Simulation summary

Task: estimate the r2SCAN result for a (001) surface slab of SrPtIn (approximately 14 Å thick, indexed in the ordered unit cell, with Cu on the outermost Pt sites).
Answer: work function 3.39 eV

Q: What does r2SCAN give for the (010) surface of Ag2Pd3Sn (C2/m) (4.2 Å film)?
A: The work function is 4.59 eV.

Task: estimate the r2SCAN result for TaRh2(001) (Pnma, #62) (film 16.5 angstroms in thickness).
Answer: work function 4.23 eV

Task: estimate the PBEsol result for a two-dimensional (2D) nanosheet of ReOF2 (C2/m, #12) (2-layer) (remark: doubtful).
Answer: work function 6.99 eV

Task: estimate the MS-B86bl result for ZrRuAl(10-10) (P-62m, #189) (film 21.0 angstroms in thickness).
Answer: work function 3.78 eV

Q: What does HSE06 give for PdAgZn2(110) (P4/mmm, #123) (film 4.0 angstroms in thickness)?
A: The work function is 4.42 eV.

Task: estimate the HSE06 result for Mn2VS4(001) (C2/m, #12) (film 10.4 angstroms in thickness) (remark: doubtful).
Answer: work function 5.64 eV

Task: estimate the r2SCAN result for Nb3Mo2Ru(010) (Cmmm, #65) (film 6.7 angstroms in thickness).
Answer: work function 4.56 eV

Task: estimate the r2SCAN result for the (100) surface of SrAg2Bi2 (P4/nmm) (7.1 Å film).
Answer: work function 4.12 eV

Task: estimate the r2SCAN result for MgY3Pd2CuAl2(010) (Amm2, #38) (film 6.2 angstroms in thickness).
Answer: work function 2.87 eV

Task: estimate the HSE06 result for MnFe4PtNi4(110) (P4mm, #99) (film 5.4 angstroms in thickness).
Answer: work function 4.49 eV

Task: estimate the PBEsol result for a (111) surface slab of EuPd3 (around 7 angstroms thick, outermost europium swapped out for yttrium).
Answer: work function 4.31 eV

Q: What does HSE06 give for SrCaAu2Ga2(11-20) (P-3m1, #164) (film 6.8 angstroms in thickness)?
A: The work function is 3.34 eV.

Q: What does r2SCAN give for V5Cr4(110) (I4/mmm, #139) (film 6.1 angstroms in thickness)?
A: The work function is 4.90 eV.

Task: estimate the PBEsol result for HfTiNbSi6(110) (Imm2, #44) (film 9.1 angstroms in thickness).
Answer: work function 3.96 eV

Q: What does HSE06 give for MoCr(001) (Fd-3m, #227) (film 12.0 angstroms in thickness) (remark: doubtful)?
A: The work function is 3.61 eV.

Task: estimate the MS1 result for the (100) surface of CaNiAgGe (P4/nmm) (9.8 Å film).
Answer: work function 3.28 eV

Q: What does vdW-DF give for a (10-10) film of Nb4V2C3 (about 9 Å thick ({11-20} on the underlying hexagonal axes))?
A: The work function is 3.16 eV.

Task: estimate the r2SCAN result for TiCo6Al5(010) (Cmmm, #65) (film 12.0 angstroms in thickness).
Answer: work function 4.94 eV

Q: What does HSE06 give for Sc4InSnC2(11-20) (P-6m2, #187) (film 8.3 angstroms in thickness)?
A: The work function is 3.17 eV.

Q: What does PBEsol give for the (10-10) surface of Sc3RhCu2 (P-3m1) (3.9 Å film)?
A: The work function is 3.14 eV.

Task: estimate the LDA result for the (100) surface of Ag3Al (C2/m) (4.0 Å film) (remark: doubtful).
Answer: work function 4.67 eV

Q: What does PBEsol give for TiIrP(10-10) (P-62m, #189) (film 21.5 angstroms in thickness)?
A: The work function is 4.06 eV.

Task: estimate the SOGGA result for NiSe2(001) (I4_1/amd, #141) (film 9.7 angstroms in thickness).
Answer: work function 4.82 eV

Task: estimate the LDA result for a (001) film of Ni5GeAs2 (about 11 Å thick (on the ordered crystal's own axes)).
Answer: work function 4.99 eV

Q: What does HISS give for a (100) surface slab of SrMg2PtGa (around 9 angstroms thick, outermost gallium swapped out for aluminum)?
A: The work function is 3.37 eV.

Task: estimate the PBEsol result for the (110) surface of Ti5RuFe4 (P4/mmm) (6.3 Å film).
Answer: work function 4.62 eV

Q: What does HISS+SOC give for RuRhZnSn(110) (F-43m, #216) (film 4.4 angstroms in thickness)?
A: The work function is 4.73 eV.

Q: What does EV93 give for the (101) surface of IrO2 (P42/mnm) (12.9 Å film)?
A: The work function is 4.65 eV.

Task: estimate the HSE06 result for the (110) surface of TiPt2Cu (P4/mmm) (4.6 Å film).
Answer: work function 4.63 eV

Q: What does PBEsol give for MgCo4Ga3(11-20) (R-3m, #166) (film 8.1 angstroms in thickness)?
A: The work function is 4.65 eV.

Task: estimate the PBEsol result for HfZrTi2N4(11-20) (R-3m, #166) (film 7.8 angstroms in thickness).
Answer: work function 3.00 eV